First-principles data

Formula & Space group & Case & Functional & Remark & Computed E$_g$ [eV] \\
\hline
Be2Zn2S3Te & Amm2 & at 4 GPa & HSE06 & - & 2.55 \\
Sn8In2CaSr & C2/m, #12 & - & HISS & - & 0.00 \\
monoclinic SnGeSe$_3$ & P2$_1$/c & - & DD-r2SCANH & - & 1.55 \\
V5Mo & P-3m1 & - & HISS & doubtful: it relaxed to a cell whose proportions differ from the given one's by over 8% & 0.00 \\
rhombohedral Sb$_2$Al$_2$PAs$_3$ & R3m & - & BEEF-vdW & - & 0.00 \\
Cs2Ga2Br3Cl3 & P1 & - & HSE06 & - & 4.54 \\
cubic NO$_2$ & Im$\bar{3}$ & - & HSE06+D3 & - & 4.61 \\
perovskite KMgF3 & Pm-3m & +2.25% shear strain between [001] and [110] & HSEsol & - & 9.54 \\